Calculated properties

Q: What does PBE0 give for a defect pair of an O-on-N antisite and an O-on-N antisite (ON–ON) in Si2N2O [Cmc21, no. 36]?
A: The pair binding energy for O_N (q = +1) + O_N (q = +1) → (O_N-O_N) (q = +2) (positive means attraction) is -0.86 eV and the pair binding energy for O_N (q = -1) + O_N (q = -1) → (O_N-O_N) (q = -2) (positive means attraction) is 0.61 eV.

Q: What does r2SCAN with HSE06 band edges give for K on Ba's site in BaMg(CO3)2 [R-3] (in the growth that favours it most) (remark: further charges may be stable)?
A: The defect formation energy ΔHD,q (q = 0, EF = EV) is 0.75 eV and the defect formation energy ΔHD,q (q = -1, EF = EV) is 2.17 eV.

Task: estimate the r2SCAN+rVV10 with HSE06 band edges result for a N monovacancy (VN) in C11H13ClN2O2 [P21, no. 4] (site 2a at 0.15 0.18 0.61).
Answer: unpaired-spin count for q = 0 1 and unpaired-spin count for q = -1 0.00

Task: estimate the r2SCAN result for the (101) surface of antiferroelectric NaCN [Pmmn] (ending in CN over Na, from the bulk band edges).
Answer: CBM depth below vacuum 1.4 eV

Task: estimate the r2SCAN+rVV10 with HSE06 band edges result for interstitial Ga in CaGa2Se4 [I422].
Answer: unpaired-spin count for q = +3 0.00, unpaired-spin count for q = +2 1 and unpaired-spin count for q = +1 0.00

Task: estimate the r2SCAN result for the (11-2) facet of Y6As3PSe2 [C2/m, no. 12] (Y6As3PSe2 termination above Y6As3PSe2).
Answer: mean of the two principal surface stresses (tension positive) 1.4 N/m

Q: What does r2SCAN+rVV10 give for RhHfTe4 (rhodium hafnium telluride) [P2/m, no. 10]?
A: The exfoliation energy is 20.0 meV/Å², the exfoliation energy per atom is 82 meV atom⁻¹, the exfoliation energy from a more stable stacking is 20.8 meV/Å², the single-layer electronic density of states at the Fermi energy is 0.33 per eV per atom and the monolayer work function is 4.99 eV.

Q: What does r2SCAN give for a random alloy of Nb0.25V0.75As2 [C2/m]?
A: The volume is 17 Å3/atom.